Simulation summary

r²SCAN+rVV10 run on TiN(100) surface without adsorbates, reaction Ti(OiPr)4 → Ti(OiPr)3* + OiPr* (dissociative adsorption), 1.16 nm² surface cell (remark: a structure isn't fully relaxed) finished: zero-point vibrational contribution to the energy of reaction, with the separated reactants as the zero of energy and the product as the final state = 0.00 eV
rev-vdW-DF2 run on hydroxylated α-cristobalite SiO2(101) (single silanols, 4.9 OH/nm²), band of the Si-O stretch of O bonded to Hf and Si (mixed with the Hf-O stretch of O bonded to Hf and Si; one mode per cell) at the reacting site after the step O-HfI3* + H → O-HfI2* + HI (earlier: HfI4 binds at O-H and loses I as HI), cell area 1.6 nm² (remark: not checked against measurements; the product may have lower forms) finished: infrared intensity I⊥ (per cell, field perpendicular to the surface plane) = 310 km/mol
r²SCAN ΔSCF run on β-Ga2O3 (C2/m), Ca on Ga's site next to Ti on Ga's site, charge 0, on the Ga site with 6 O at 1.94 to 2.07 Å, atom: Ti with 6 O at 1.81 to 2.11 Å, part of the defect (remark: such values missed their lab check, which had only other elements) finished: Ti 2p core-level binding energy shift relative to substitutional Ti on the Ga site in charge state +1 = -0.56 eV, Ti 2p BE shift due to initial-state effects, relative to the Ti-on-Ga defect at q = +1 = -0.66 eV, Ti 2p XPS shift due to final-state effects (referenced to titanium substituting for gallium in the +1 charge state) = 0.10 eV
HSE06 on r²SCAN geometries run on amorphous In-Ga-Zn oxide (In:Ga:Zn = 3:1:1), H atom (of a hydroxyl; nearest O at 0.979 and 1.76 Å; its O has Zn at 2.05 Å (which has 5 O), In at 2.21 Å (5 O), In at 2.50 Å (7 O)) at interstitial H (charge -1; as a hydroxyl; nearest metals Zn at 2.6 Å, In at 2.9 Å, In at 2.9 Å, Ga at 3.0 Å and In at 3.1 Å) (remark: such values missed their lab check, which had only other elements; a learned potential made the glass; it may ionize in a larger cell; metals trap two of the electrons, and in HSE06 such forms are almost never as stable as charge +1) finished: ²H C_Q = 0.249 MHz, EFG asymmetry parameter η = 0.02
hybrid DFT (HSE06) run on zinc-blende InP (F-43m), In on P's site, charge 0, spin 1, about C3v symmetry, nucleus: P with 4 In at 2.55 to 2.56 Å, 8.37 Å from the atom with the most spin, mean of 6 alike (remark: the isotropic part lacks core polarization) finished: eigenvalue of A(³¹P) closest to zero = 5.19 MHz, intermediate-magnitude principal value of the ³¹P hyperfine tensor = 5.26 MHz, largest-magnitude principal value of the ³¹P hyperfine tensor = 14.5 MHz
DFT (PBEsol) run on electrically neutral 180° domain boundary in monolayer PbGeS2 (SnS type) whose upper half holds Ge and S and lower half Pb and S, initialized with the wall between two rows, supercell of 6 cells with two walls (remark: not checked against measurements; the wall may be at a saddle, and functionals differ widely) finished: domain-wall energy per unit length (negative when stripes are favoured) = 41.36 meV/Å, maximum polar displacement between domain walls normalized to the single-domain value = 1.02
DFT (PBEsol) run on bare (0001)-oriented β-Si3N4 surface, band of the C-C stretch of CH3 bonded to C (mixed with the rock of CH3 bonded to C; the highest in wavenumber of 3 such; 4 modes per cell) at the reacting site after the step Hf(NEtMe)4 → Hf(NEtMe)3* + NEtMe*, cell area 1.5 nm² (remark: the product may have lower forms) finished: mean bond length ⟨r⟩ of the stretching bonds = 1.522 Å
PBEsol ΔSCF on r²SCAN+rVV10 geometries run on clean m-HfO2(-111), W atom (in F5W; bonded to 5 F, and to 2 O of the surface) of the adsorbed product of the step WF6 → WF5* + F*, 0.76 nm⁻² coverage (remark: not checked against measurements; the product may have lower forms; less sure, as electrons probably drifted into a level that the hole pulls down; less sure for a transition metal in a compound) finished: W 4f7/2 binding energy shift relative to W bonded to 6 F in gas-phase WF6 = -3.29 eV
PBEsol (partly with r²SCAN force constants) + T-matrix and Boltzmann transport run on alpha-gallium nitride, Cu-on-Ga substitution, neutral defect with 2 unpaired electrons, concentration 1 × 10²⁰ cm⁻³ (remark: the same calculation in r2SCAN missed its lab check; leaves out scattering by the defect's spin or reorientation; rough, as its electronic state depends on the k-points; sensitive to a small gap between the defect's levels) finished: in-plane (⊥ c) lattice thermal conductivity at 300 K = 73.1 W/mK, κL ∥ c at 300 K = 73.7 W/mK
r²SCAN+rVV10 run on slab of Pca2_1 Hf0.5Zr0.5O2(111) in contact on both sides with the (111) surface of short-circuited iridium electrodes, 6 cation planes thick, ordered alloy, fcc Ir strained to fit the film, abrupt single-domain model, polarization counted from cubic fluorite, with 1/2 O added and 1/2 H added for each outermost cation at its top interface, polarized toward the top interface, planes counted from the interface that the polarization points away from (remark: not checked against measurements) finished: out-of-plane polar offset Δz(cation–anion) at cation plane 1 = 0.17 Å, out-of-plane polar offset Δz(cation–anion) at cation plane 2 = 0.21 Å, out-of-plane polar offset Δz(cation–anion) at cation plane 3 = 0.21 Å, out-of-plane polar offset Δz(cation–anion) at cation plane 4 = 0.21 Å, out-of-plane polar offset Δz(cation–anion) at cation plane 5 = 0.21 Å, out-of-plane polar offset Δz(cation–anion) at cation plane 6 = 0.25 Å
HSE06+D3(BJ) run on an O dangling bond (backed by one Si) with added H near the interface of amorphous SiO2 on monolayer MoS2, 0.8 Å into the amorphous SiO2 from interface 2 (remark: one site in one model; includes a wider rearrangement of the stack; a lower structure may be missing; this method missed its lab check) finished: binding energy (positive if bound) relative to interstitial H 5.1 Å into the amorphous SiO2 (Fermi level at the VBM of monolayer MoS2) = 1.73 eV
PBEsol ΔSCF on r²SCAN+rVV10 geometries run on hydroxyl-covered anatase TiO2(001) with a terminal OH density of 4.7 × 10¹⁴ cm⁻², N atom (bonded to N and C) of intact adsorbed benzotriazole, 0.78 nm⁻² coverage (remark: not checked against measurements; the real surface's full reconstruction is left out) finished: core-level N 1s binding-energy shift (relative to N bonded to N and C in gaseous benzotriazole) = 0.05 eV
r²SCAN+rVV10 with PBEsol's Born charges and ε∞ run on perovskite-type SrZrO3 incorporating 2 H in the interstices and 1 vacancy on the Sr sublattice per 8 formula units, lowest-energy configuration found, zero stress, space group Pm, pseudocubic axes a ≤ b ≤ c, single-domain response at 0 K and constant strain (remark: not checked against measurements; the cell is polar, so this may be a frozen ferroelectric's response) finished: differential permittivity along b averaged over fields from −1 to +1 MV/cm = 32.5, induced polarization ΔP along b at E = 1 MV/cm = 2.79 μC/cm², energy storage density at 1 MV/cm along b = 1.39 J/cm³
HSE06 on r²SCAN+rVV10 geometries run on Si:Hf0.75Zr0.25O2 in the antipolar Pbca phase, 3.12 cation% Si, zero stress, one Hf23Zr8SiO64 special quasirandom structure (SQS) (remark: not checked against measurements) finished: computed energy gap (counting any defect levels) = 5.45 eV
rev-vdW-DF2 run on solid Ca(C11H14F6NO3)2 (C11H14F6NO3 has SMILES CCOCCOCCN=C(C=C([O-])C(F)(F)F)C(F)(F)F), molecular crystal, P21 symmetry, 4 formula units per primitive cell, putative structure isotypic with the Ba analogue finished: ρ_calc = 1.617 g cm⁻³, cell edge length parallel to the unique axis = 14.165 Å
G0W0@ωB97X-D3(BJ)//ωB97X-D3(BJ) run on gaseous CrBr3, name: chromium tribromide (remark: not checked against measurements) finished: ionisation energy of occupied level 13, counted from the highest, degenerate levels grouped = 24.2 eV, ionisation energy of occupied level 14, counted from the highest, degenerate levels grouped = 24.4 eV
HISS run on Ga on Al's site near the interface of Al2O3 on cation-terminated In0.5Ga0.5As(001), 2.0 Å into the amorphous Al2O3 from interface 2, the lower cation-terminated (001) face of In0.5Ga0.5As against Al2O3, at a site bonded to 4 O, Fermi level at the VBM of In0.5Ga0.5As, against α-Ga and fcc Al (remark: one site in one model; includes a wider rearrangement of the stack; a hybrid's energy for a metal is a doubtful reference; not checked against measurements) finished: ΔEf, charge state 0 = 2.51 eV
HISS run on an O dangling bond (backed by three Hf) with added H near the interface of amorphous HfO2 on monolayer WS2, 1.5 Å into the amorphous HfO2 from interface 2 (remark: one site in one model; a lower structure may be missing; not checked against measurements) finished: Eb(H) at constant q = 0 (vs. free H atom, Eb > 0 means bound) = 5.09 eV, binding energy relative to a free H atom, positive if bound, Fermi level at the gap center of 1L WS2 = 3.96 eV, ΔEb (positive if bound) vs. a free H atom, EF = Ec of monolayer WS2 = 2.88 eV
LAK on r²SCAN geometries run on amorphous In-Zn oxide (In:Zn = 1:3), O atom (bonded to 2 In and 2 Zn; 3.67 Å from the defect) at an O vacancy holding two H (charge +2; as one H on metal and a hydroxyl; the missing O was bonded to 3 In and 1 Zn; nearest metals Zn at 1.7 Å, In at 2.0 Å, In at 2.6 Å, In at 3.0 Å and In at 3.6 Å) (remark: such values missed their lab check; a learned potential made the glass) finished: ¹⁷O quadrupolar coupling constant C_Q = 2.56 MHz
DFT (r2SCAN) run on SrO (Fm-3m), (211) surface, 15.8 Å slab, relaxed in the 1×1 cell, cut between atomic planes 1.05 Å apart, with Sr and O outermost on both sides (remark: may depend on the slab's thickness; may be a surface state) finished: binding energy of the highest occupied state relative to the vacuum level = 2.16 eV
LAK on r²SCAN geometries run on a-InZnO (In:Zn = 1:5), O atom (bonded to 1 In and 3 Zn; 2.90 Å from the defect) at an O vacancy (charge +2; the missing O was bonded to 1 In and 3 Zn; nearest metals Zn at 1.7 Å, Zn at 1.9 Å, Zn at 2.5 Å, In at 2.7 Å and Zn at 3.3 Å) (remark: such values missed their lab check; a learned potential made the glass; includes a lasting rearrangement of the glass; the sign means little, as η is near 1) finished: ¹⁷O quadrupolar coupling constant C_Q = 1.85 MHz
harmonic transition-state theory on RPBE//rev-vdW-DF2 run on the reaction Mo((CH3)3CN)2(N(CH3)2)2* → Mo((CH3)3CN)2(CH3NCH2)(N(CH3)2)* + H* on Si-terminated tetragonal MoSi2(112) precovered with 19.4 Mo per nm², 1.65 nm² cell (remark: only an estimate, as no saddle converged; may be too fast, as any rise to the separated fragments isn't counted) finished: log10 of the reaction probability per incident gas molecule at 300 °C = 0.0
optB88-vdW on rev-vdW-DF2 geometries run on unfunctionalized RuAl(110), ordered monolayer of the sulfonic acid C4H10O3S (R-SO3H → RSO3* + ½ H2, R = butyl), grafting density 3.99 molecules/nm², 1 per simulation cell (remark: not checked against measurements; r2SCAN+rVV10's magnetism here may be an artefact) finished: ΔE_rxn per molecule (vs uncoated surface + gas, negative if favourable) = -2.12 eV
PBEsol on rescaled r²SCAN geometries run on tetragonal CuAl2 (copper dialuminide) (I4/mcm), freestanding 4.8-nm-thick (110)-oriented thin film, 45 atomic planes thick, aluminum outermost on each side, initially 1.35 Å from the aluminum plane beneath finished: Fermi-level DOS per atom = 0.344 states/(eV atom)
PBE0-D3(BJ)//ωB97X-D3(BJ) run on Fe(CO)3⁺ + PF3⁻ channel in the electron-impact ion-pair dissociation of gas-phase Fe(CO)3(PF3) (remark: not checked against measurements; a ground state's spin is unsure) finished: minimum energy thermochemically required for the reaction at 0 K = 8.63 eV
DFT (PBEsol) run on a single Pd adatom at an A step (with a square microfacet) of Ti(0001) (remark: the same calculation in r2SCAN+rVV10 missed its lab check on metal adatoms) finished: adatom binding energy at the foot of the step, relative to the free atom (negative if bound) = -5.805 eV
DFT (r2SCAN) run on O interstitial near the amorphous Al2O3/amorphous SiO2 interface, 0.5 Å into amorphous Al2O3 from interface 2, bonded to 1 O + 1 Si at charge +1 and to 1 Al + 1 Si at charge -2 (remark: one site in one model; the defect moves or rebonds away from this site; not converged with the cell's size; the same calculation in HSE06 missed its lab check) finished: spacing of the (q/q−1) and (q+1/q) charge transition levels, U_eff = ε(q/q−1) − ε(q+1/q), at q = 0 = 0.61 eV
rev-vdW-DF2 on r²SCAN+rVV10 geometries run on vitreous LaAlO3, one H2O molecule, min.-energy site, 1 cell, d(center–nearest atom) = 2.26 Å in pristine glass, min. contact d(H···O) = 1.44 Å (remark: not checked against measurements; a learned potential made the glass; for the intact gas, which may also react with the glass; a lower site may be missing) finished: incorporation energy E_inc (free-gas reference, negative means bound) = -0.54 eV
RPBE//rev-vdW-DF2 run on N2* on Ir(111) at an EtCp precoverage of 1.9 nm⁻², surface cell area 1.61 nm² (remark: the same calculation in rev-vdW-DF2 missed its lab check on clean surfaces) finished: ΔE_ads (negative for stable adsorption) = 0.23 eV
optB88-vdW//rev-vdW-DF2 run on HfSi(210) surface reaction CH3CH2CH2CH3* → CH3CH2CH2CH2* + H* (Si-terminated slab, cell edges b < c < a) (remark: the same calculation in rev-vdW-DF2 missed its lab check) finished: reaction barrier measured from the adsorbed reactant = 1.09 eV, apparent activation energy relative to the gas-phase reactant = 0.47 eV
RPBE//rev-vdW-DF2 run on reaction AlH3(N(CH3)3)* → AlH3* + N(CH3)3* on Al/Sc-terminated Al3Sc(111) precovered with 2.5 Me-amd per nm², 2.03 nm² cell, Me-amd: N,N'-dimethylacetamidinate (remark: the layer rearranges into a higher form than its reference, and a lower one may exist; only an estimate, as no saddle converged) finished: apparent activation energy relative to the gas-phase reactant = 0.36 eV
r²SCAN+rVV10//rev-vdW-DF2 run on elementary step Ni(PF3)4* → Ni(PF3)3* + PF3* on NiSi(111) (Ni/Si termination) precovered with 3.9 CH3 per nm², surface cell area 1.54 nm² (remark: the same calculation in rev-vdW-DF2 missed its lab check on clean surfaces' barriers; the barrier may be too high, as the path starts above the reactants' lowest state; the clean surface was searched harder than the layer) finished: ΔΔE_TS (covered − clean, each vs. gas phase) = 0.52 eV